Relaxed structures from a DFT study of Sc on Mo's site at the ⟨100⟩ edge dislocation in Mo (Im-3m)

They can include metastable forms and reference structures, such as a clean host or a free molecule. Learned potentials proposed many of the starting structures, and made any amorphous part.

The defect in the dipole's cell (Mo587Sc), relaxed in PBEsol with the first 384 atoms held:
588
Lattice="33.1361 0 0 0.0801 30.9729 2.2131 0 0 8.8525" pbc="T T T"
Mo 2.434 0.115 2.214
Mo 15.677 0.063 2.215
Mo 5.752 0.269 2.214
Mo 12.323 0.321 2.215
Mo 9.05 0.395 2.215
Mo 30.522 2.029 2.214
Mo 17.471 2.063 2.214
Mo 0.67 2.172 2.214
Mo 3.99 2.324 2.214
Mo 14.122 2.3 2.215
Mo 7.349 2.524 2.214
Mo 10.694 2.629 2.215
Mo 22.416 4.029 2.215
Mo 25.617 4.036 2.215
Mo 19.206 4.133 2.215
Mo 28.83 4.128 2.214
Mo 15.973 4.303 2.215
Mo 32.056 4.253 2.214
Mo 2.166 4.386 2.214
Mo 5.458 4.538 2.214
Mo 12.685 4.525 2.216
Mo 8.857 4.796 2.215
Mo 24.039 6.228 2.215
Mo 20.884 6.273 2.215
Mo 27.196 6.273 2.215
Mo 17.724 6.394 2.215
Mo 30.359 6.372 2.214
Mo 0.39 6.494 2.215
Mo 3.573 6.622 2.215
Mo 11.289 6.626 2.218
Mo 14.548 6.554 2.215
Mo 6.757 6.777 2.215
Mo 19.416 8.543 2.215
Mo 22.511 8.459 2.215
Mo 25.614 8.457 2.215
Mo 28.721 8.528 2.214
Mo 31.82 8.642 2.214
Mo 16.344 8.687 2.215
Mo 1.76 8.773 2.214
Mo 13.34 8.846 2.216
Mo 4.787 8.926 2.214
Mo 7.712 9.121 2.216
Mo 10.466 9.086 2.216
Mo 21.018 10.728 2.215
Mo 24.078 10.677 2.214
Mo 27.144 10.715 2.214
Mo 30.202 10.817 2.214
Mo 17.98 10.856 2.215
Mo 0.104 10.951 2.214
Mo 14.979 11.032 2.215
Mo 3.113 11.105 2.214
Mo 12.019 11.245 2.215
Mo 6.087 11.284 2.215
Mo 9.059 11.44 2.216
Mo 22.566 12.93 2.214
Mo 25.606 12.921 2.214
Mo 19.54 13.039 2.215
Mo 28.644 13.005 2.214
Mo 31.664 13.139 2.214
Mo 16.539 13.212 2.215
Mo 1.531 13.295 2.214
Mo 13.554 13.409 2.215
Mo 4.524 13.46 2.214
Mo 7.526 13.598 2.215
Mo 10.556 13.59 2.215
Mo 33.128 15.487 2.214
Mo 2.993 15.645 2.214
Mo 15.066 15.583 2.214
Mo 6.005 15.781 2.215
Mo 9.036 15.83 2.215
Mo 12.066 15.757 2.214
Mo 1.456 17.835 2.215
Mo 13.58 17.935 2.214
Mo 4.477 17.969 2.215
Mo 10.555 18.044 2.214
Mo 7.514 18.054 2.215
Mo 2.918 20.157 2.215
Mo 12.102 20.246 2.214
Mo 5.977 20.26 2.215
Mo 9.043 20.297 2.214
Mo 4.4 22.446 2.214
Mo 7.506 22.517 2.214
Mo 10.61 22.515 2.213
Mo 2.761 24.602 2.214
Mo 5.925 24.702 2.214
Mo 9.081 24.747 2.214
Mo 12.236 24.702 2.214
Mo 4.29 26.847 2.214
Mo 7.504 26.938 2.214
Mo 10.705 26.945 2.214
Mo 2.599 28.945 2.214
Mo 5.874 29.08 2.214
Mo 12.366 29.101 2.214
Mo 9.124 29.161 2.214
Mo 0.778 0.038 4.427
Mo 4.091 0.192 4.427
Mo 13.983 0.196 4.428
Mo 7.407 0.346 4.428
Mo 10.68 0.395 4.428
Mo 32.161 2.1 4.427
Mo 2.322 2.247 4.427
Mo 15.801 2.174 4.428
Mo 5.661 2.414 4.427
Mo 12.339 2.514 4.428
Mo 9 2.595 4.428
Mo 24.013 4.018 4.428
Mo 20.811 4.069 4.428
Mo 27.222 4.077 4.428
Mo 17.583 4.215 4.428
Mo 30.44 4.188 4.428
Mo 0.538 4.319 4.428
Mo 14.342 4.405 4.428
Mo 3.791 4.456 4.427
Mo 7.144 4.661 4.428
Mo 10.455 4.899 4.429
Mo 22.459 6.238 4.428
Mo 25.615 6.241 4.428
Mo 19.301 6.326 4.428
Mo 28.774 6.317 4.427
Mo 31.938 6.432 4.428
Mo 16.128 6.475 4.428
Mo 1.97 6.557 4.427
Mo 12.932 6.615 4.43
Mo 5.148 6.69 4.428
Mo 8.415 6.878 4.427
Mo 24.06 8.447 4.428
Mo 20.96 8.493 4.428
Mo 27.167 8.486 4.428
Mo 17.872 8.609 4.428
Mo 30.271 8.582 4.427
Mo 0.225 8.705 4.427
Mo 3.281 8.844 4.428
Mo 14.824 8.769 4.429
Mo 11.86 8.926 4.429
Mo 6.259 9.002 4.428
Mo 9.098 9.301 4.43
Mo 22.546 10.692 4.428
Mo 25.611 10.685 4.427
Mo 19.496 10.786 4.428
Mo 28.675 10.76 4.427
Mo 16.474 10.94 4.428
Mo 31.725 10.88 4.427
Mo 1.613 11.026 4.427
Mo 13.495 11.123 4.428
Mo 4.602 11.191 4.428
Mo 7.555 11.398 4.428
Mo 10.557 11.389 4.429
Mo 24.086 12.912 4.427
Mo 21.05 12.973 4.428
Mo 27.127 12.953 4.427
Mo 18.036 13.118 4.428
Mo 30.156 13.068 4.427
Mo 0.031 13.216 4.427
Mo 15.046 13.31 4.428
Mo 3.028 13.378 4.427
Mo 6.022 13.54 4.428
Mo 12.062 13.508 4.428
Mo 9.043 13.622 4.428
Mo 31.628 15.407 4.428
Mo 16.56 15.487 4.427
Mo 1.492 15.567 4.427
Mo 4.498 15.715 4.428
Mo 13.567 15.676 4.427
Mo 7.518 15.821 4.428
Mo 10.553 15.811 4.428
Mo 33.089 17.759 4.428
Mo 2.965 17.906 4.428
Mo 15.084 17.856 4.427
Mo 5.994 18.022 4.428
Mo 12.071 18.002 4.427
Mo 9.035 18.062 4.428
Mo 1.396 20.094 4.428
Mo 4.446 20.214 4.428
Mo 13.624 20.189 4.427
Mo 7.51 20.289 4.427
Mo 10.575 20.283 4.427
Mo 2.85 22.392 4.428
Mo 5.954 22.488 4.427
Mo 9.06 22.527 4.427
Mo 12.161 22.481 4.427
Mo 4.346 24.657 4.427
Mo 7.506 24.734 4.427
Mo 10.661 24.736 4.427
Mo 2.68 26.786 4.427
Mo 5.898 26.898 4.427
Mo 12.31 26.905 4.427
Mo 9.107 26.956 4.427
Mo 0.96 28.874 4.427
Mo 4.24 29.016 4.427
Mo 14.005 29.014 4.428
Mo 7.503 29.132 4.427
Mo 10.745 29.151 4.428
Mo 2.434 0.115 6.641
Mo 15.677 0.063 6.641
Mo 5.753 0.269 6.64
Mo 12.323 0.321 6.641
Mo 9.05 0.395 6.641
Mo 30.522 2.029 6.641
Mo 17.471 2.063 6.641
Mo 0.67 2.172 6.641
Mo 3.99 2.324 6.64
Mo 14.122 2.3 6.641
Mo 7.349 2.524 6.641
Mo 10.694 2.629 6.641
Mo 22.416 4.029 6.641
Mo 25.617 4.036 6.641
Mo 19.206 4.133 6.641
Mo 28.83 4.128 6.641
Mo 15.973 4.303 6.641
Mo 32.056 4.253 6.641
Mo 2.166 4.386 6.641
Mo 5.458 4.538 6.64
Mo 12.685 4.525 6.642
Mo 8.857 4.797 6.641
Mo 24.039 6.228 6.641
Mo 20.884 6.273 6.641
Mo 27.196 6.273 6.641
Mo 17.724 6.394 6.641
Mo 30.359 6.372 6.64
Mo 0.39 6.494 6.641
Mo 3.573 6.622 6.641
Mo 11.289 6.626 6.643
Mo 14.548 6.554 6.642
Mo 6.757 6.777 6.641
Mo 19.416 8.543 6.641
Mo 22.511 8.459 6.641
Mo 25.614 8.457 6.641
Mo 28.721 8.528 6.641
Mo 31.82 8.642 6.64
Mo 16.344 8.687 6.642
Mo 1.76 8.773 6.64
Mo 13.34 8.846 6.643
Mo 4.787 8.926 6.641
Mo 7.712 9.121 6.642
Mo 10.466 9.086 6.643
Mo 21.018 10.728 6.641
Mo 24.078 10.677 6.641
Mo 27.144 10.715 6.64
Mo 30.202 10.817 6.64
Mo 17.98 10.856 6.641
Mo 0.104 10.951 6.64
Mo 14.979 11.032 6.641
Mo 3.113 11.105 6.64
Mo 12.019 11.245 6.641
Mo 6.087 11.284 6.641
Mo 9.059 11.44 6.642
Mo 22.566 12.93 6.641
Mo 25.606 12.921 6.64
Mo 19.54 13.039 6.641
Mo 28.644 13.005 6.64
Mo 31.664 13.139 6.64
Mo 16.539 13.212 6.641
Mo 1.531 13.295 6.64
Mo 13.554 13.409 6.641
Mo 4.524 13.46 6.64
Mo 7.526 13.598 6.641
Mo 10.556 13.59 6.641
Mo 33.128 15.487 6.64
Mo 2.993 15.645 6.641
Mo 15.066 15.583 6.64
Mo 6.005 15.781 6.641
Mo 9.036 15.83 6.641
Mo 12.066 15.757 6.641
Mo 1.456 17.835 6.641
Mo 13.58 17.935 6.64
Mo 4.477 17.969 6.641
Mo 10.555 18.044 6.64
Mo 7.514 18.054 6.641
Mo 2.918 20.157 6.641
Mo 12.102 20.246 6.64
Mo 5.977 20.26 6.641
Mo 9.043 20.297 6.64
Mo 4.4 22.446 6.641
Mo 7.506 22.517 6.64
Mo 10.61 22.515 6.64
Mo 2.761 24.602 6.641
Mo 5.925 24.702 6.64
Mo 9.081 24.747 6.64
Mo 12.236 24.702 6.64
Mo 4.29 26.847 6.64
Mo 7.504 26.938 6.64
Mo 10.705 26.945 6.64
Mo 2.599 28.945 6.64
Mo 5.874 29.08 6.64
Mo 12.366 29.101 6.641
Mo 9.124 29.161 6.64
Mo 0.778 0.038 8.854
Mo 4.091 0.192 8.854
Mo 13.983 0.196 8.854
Mo 7.407 0.346 8.854
Mo 10.68 0.395 8.855
Mo 32.161 2.1 8.854
Mo 2.322 2.247 8.854
Mo 15.801 2.174 8.855
Mo 5.661 2.414 8.854
Mo 12.339 2.514 8.855
Mo 9 2.595 8.855
Mo 24.013 4.018 8.855
Mo 20.811 4.069 8.854
Mo 27.222 4.077 8.854
Mo 17.583 4.215 8.854
Mo 30.44 4.188 8.854
Mo 0.538 4.319 8.854
Mo 14.341 4.405 8.855
Mo 3.791 4.456 8.854
Mo 7.144 4.661 8.855
Mo 10.456 4.897 8.856
Mo 22.459 6.238 8.855
Mo 25.615 6.241 8.855
Mo 19.301 6.326 8.855
Mo 28.774 6.317 8.854
Mo 31.938 6.432 8.855
Mo 16.128 6.475 8.855
Mo 1.97 6.557 8.854
Mo 12.932 6.615 8.857
Mo 5.148 6.69 8.855
Mo 8.415 6.878 8.854
Mo 24.06 8.447 8.855
Mo 20.96 8.493 8.855
Mo 27.167 8.486 8.854
Mo 17.872 8.609 8.855
Mo 30.271 8.582 8.854
Mo 0.225 8.705 8.854
Mo 3.281 8.844 8.854
Mo 14.824 8.769 8.856
Mo 11.86 8.926 8.856
Mo 6.259 9.002 8.855
Mo 9.098 9.301 8.856
Mo 22.546 10.692 8.854
Mo 25.611 10.685 8.854
Mo 19.496 10.786 8.855
Mo 28.675 10.76 8.854
Mo 16.474 10.94 8.855
Mo 31.725 10.88 8.854
Mo 1.613 11.026 8.854
Mo 13.495 11.123 8.855
Mo 4.602 11.192 8.854
Mo 7.555 11.398 8.854
Mo 10.557 11.389 8.855
Mo 24.086 12.912 8.854
Mo 21.05 12.973 8.854
Mo 27.127 12.953 8.854
Mo 18.036 13.118 8.855
Mo 30.156 13.068 8.854
Mo 0.031 13.216 8.854
Mo 15.046 13.31 8.855
Mo 3.028 13.378 8.854
Mo 6.022 13.54 8.855
Mo 12.062 13.508 8.855
Mo 9.043 13.622 8.855
Mo 31.628 15.407 8.854
Mo 16.56 15.487 8.854
Mo 1.492 15.567 8.854
Mo 4.498 15.715 8.855
Mo 13.567 15.676 8.854
Mo 7.518 15.821 8.855
Mo 10.553 15.811 8.854
Mo 33.089 17.759 8.855
Mo 2.965 17.906 8.854
Mo 15.084 17.856 8.854
Mo 5.994 18.022 8.855
Mo 12.071 18.002 8.854
Mo 9.035 18.062 8.854
Mo 1.396 20.094 8.855
Mo 4.446 20.214 8.854
Mo 13.624 20.189 8.854
Mo 7.51 20.289 8.854
Mo 10.575 20.283 8.854
Mo 2.85 22.392 8.854
Mo 5.954 22.488 8.854
Mo 9.06 22.527 8.854
Mo 12.161 22.481 8.854
Mo 4.346 24.657 8.854
Mo 7.506 24.734 8.854
Mo 10.661 24.736 8.853
Mo 2.68 26.786 8.854
Mo 5.898 26.898 8.854
Mo 12.31 26.905 8.854
Mo 9.107 26.956 8.854
Mo 0.96 28.874 8.854
Mo 4.24 29.016 8.854
Mo 14.005 29.014 8.854
Mo 7.503 29.132 8.854
Mo 10.745 29.151 8.854
Mo 24.001 1.825 2.215
Mo 20.752 1.888 2.214
Mo 27.25 1.891 2.215
Mo 24.085 15.137 2.214
Mo 21.054 15.211 2.216
Mo 27.119 15.187 2.215
Mo 30.13 15.328 2.214
Mo 18.053 15.389 2.213
Mo 22.564 17.371 2.214
Mo 25.599 17.36 2.218
Mo 28.601 17.512 2.215
Mo 19.566 17.561 2.215
Mo 31.591 17.68 2.215
Mo 16.581 17.764 2.214
Mo 24.072 19.505 2.235
Mo 21.108 19.718 2.212
Mo 27.04 19.682 2.218
Mo 18.145 19.939 2.214
Mo 30.01 19.868 2.215
Mo 33.017 20.024 2.214
Mo 15.141 20.119 2.213
Mo 22.678 21.876 2.199
Mo 25.428 21.856 2.224
Mo 19.796 22.117 2.207
Mo 28.336 22.054 2.211
Mo 31.357 22.204 2.214
Mo 1.299 22.334 2.215
Mo 16.783 22.288 2.212
Mo 13.709 22.432 2.213
Mo 26.362 24.208 2.24
Mo 18.582 24.419 2.21
Mo 29.548 24.353 2.208
Mo 32.729 24.482 2.215
Mo 15.402 24.581 2.213
Mo 24.155 26.213 2.208
Mo 27.637 26.429 2.217
Mo 20.48 26.451 2.231
Mo 30.944 26.588 2.213
Mo 1.059 26.721 2.214
Mo 17.17 26.67 2.214
Mo 13.922 26.841 2.214
Mo 22.414 28.417 2.246
Mo 25.743 28.45 2.219
Mo 29.114 28.643 2.214
Mo 19.014 28.681 2.214
Mo 32.445 28.801 2.213
Mo 15.656 28.909 2.214
Mo 24.073 30.605 2.214
Mo 20.79 30.685 2.215
Mo 27.361 30.695 2.209
Mo 17.44 30.913 2.214
Mo 30.68 30.856 2.214
Mo 21.795 24.286 2.282
Mo 22.377 1.839 4.429
Mo 25.623 1.846 4.429
Mo 19.111 1.971 4.425
Mo 28.882 1.957 4.427
Mo 25.605 15.148 4.427
Mo 22.567 15.159 4.427
Mo 19.552 15.296 4.427
Mo 28.625 15.257 4.427
Mo 24.081 17.337 4.427
Mo 27.103 17.428 4.427
Mo 21.059 17.459 4.427
Mo 30.096 17.594 4.428
Mo 18.074 17.661 4.427
Mo 22.568 19.572 4.426
Mo 25.573 19.57 4.427
Mo 19.627 19.842 4.427
Mo 28.526 19.78 4.428
Mo 16.647 20.035 4.427
Mo 31.51 19.951 4.428
Mo 24.024 21.67 4.425
Mo 21.265 22.012 4.425
Mo 26.861 21.959 4.427
Mo 29.835 22.133 4.428
Mo 18.299 22.199 4.426
Mo 32.891 22.271 4.428
Mo 15.251 22.366 4.427
Mo 24.652 24.114 4.43
Mo 20.178 24.335 4.425
Mo 27.937 24.283 4.427
Mo 31.129 24.419 4.428
Mo 1.175 24.543 4.427
Mo 16.999 24.498 4.427
Mo 13.823 24.649 4.427
Mo 22.581 26.147 4.426
Mo 25.919 26.326 4.428
Mo 29.304 26.513 4.428
Mo 18.806 26.57 4.427
Mo 32.575 26.656 4.428
Mo 15.543 26.759 4.427
Mo 24.096 28.411 4.427
Mo 20.756 28.507 4.427
Mo 27.439 28.555 4.428
Mo 30.788 28.723 4.427
Mo 17.325 28.8 4.427
Mo 22.435 30.625 4.427
Mo 25.716 30.635 4.427
Mo 19.126 30.793 4.427
Mo 29.025 30.777 4.428
Mo 32.339 30.933 4.427
Mo 24.002 1.825 6.641
Mo 20.752 1.89 6.641
Mo 27.25 1.894 6.641
Mo 24.085 15.137 6.64
Mo 21.053 15.211 6.639
Mo 27.119 15.187 6.639
Mo 30.13 15.328 6.641
Mo 18.053 15.389 6.642
Mo 22.564 17.371 6.639
Mo 25.599 17.36 6.637
Mo 28.601 17.512 6.641
Mo 19.566 17.561 6.638
Mo 31.591 17.68 6.641
Mo 16.581 17.764 6.64
Mo 24.072 19.505 6.617
Mo 21.108 19.718 6.642
Mo 27.04 19.682 6.636
Mo 18.144 19.939 6.639
Mo 30.01 19.868 6.641
Mo 33.017 20.024 6.642
Mo 15.141 20.119 6.641
Mo 25.428 21.855 6.628
Mo 19.796 22.117 6.643
Mo 28.335 22.054 6.644
Mo 31.357 22.204 6.642
Mo 1.299 22.334 6.641
Mo 16.784 22.288 6.641
Mo 13.709 22.432 6.641
Mo 26.363 24.207 6.616
Mo 21.797 24.287 6.566
Mo 18.582 24.419 6.643
Mo 29.548 24.353 6.647
Mo 32.729 24.482 6.64
Mo 15.402 24.581 6.641
Mo 24.155 26.214 6.648
Mo 20.479 26.45 6.622
Mo 27.637 26.429 6.638
Mo 30.944 26.588 6.642
Mo 1.06 26.721 6.64
Mo 17.169 26.67 6.641
Mo 13.922 26.841 6.641
Mo 22.414 28.417 6.608
Mo 25.743 28.451 6.637
Mo 29.114 28.643 6.641
Mo 19.013 28.682 6.64
Mo 32.445 28.801 6.641
Mo 15.655 28.909 6.641
Mo 24.073 30.605 6.641
Mo 20.79 30.685 6.639
Mo 27.361 30.695 6.646
Mo 17.44 30.913 6.641
Mo 30.68 30.856 6.641
Mo 22.677 21.876 6.651
Mo 22.377 1.839 8.852
Mo 25.623 1.846 8.853
Mo 19.111 1.971 8.856
Mo 28.882 1.957 8.855
Mo 25.605 15.144 8.853
Mo 22.567 15.155 8.853
Mo 19.553 15.296 8.854
Mo 28.625 15.256 8.853
Mo 24.08 17.332 8.853
Mo 21.055 17.449 8.853
Mo 27.108 17.419 8.853
Mo 30.096 17.595 8.854
Mo 18.073 17.661 8.853
Mo 22.564 19.549 8.852
Mo 25.587 19.527 8.854
Mo 19.635 19.847 8.853
Mo 28.518 19.79 8.854
Mo 16.65 20.035 8.853
Mo 31.507 19.95 8.854
Mo 24.08 21.498 8.852
Mo 21.303 22.038 8.852
Mo 26.845 21.988 8.853
Mo 29.835 22.126 8.854
Mo 18.313 22.201 8.852
Mo 32.892 22.272 8.854
Mo 15.254 22.367 8.853
Sc 24.06 24.066 8.853
Mo 20.23 24.344 8.852
Mo 27.941 24.292 8.854
Mo 31.133 24.418 8.854
Mo 1.175 24.543 8.853
Mo 17.015 24.503 8.853
Mo 13.827 24.649 8.853
Mo 22.276 26.326 8.852
Mo 25.914 26.302 8.853
Mo 29.309 26.516 8.854
Mo 18.825 26.568 8.853
Mo 32.574 26.655 8.854
Mo 15.549 26.759 8.853
Mo 24.074 28.406 8.854
Mo 20.745 28.527 8.853
Mo 27.411 28.53 8.854
Mo 30.781 28.725 8.854
Mo 17.335 28.798 8.854
Mo 22.44 30.611 8.854
Mo 25.71 30.625 8.854
Mo 19.122 30.8 8.854
Mo 29.022 30.778 8.854
Mo 32.34 30.934 8.854
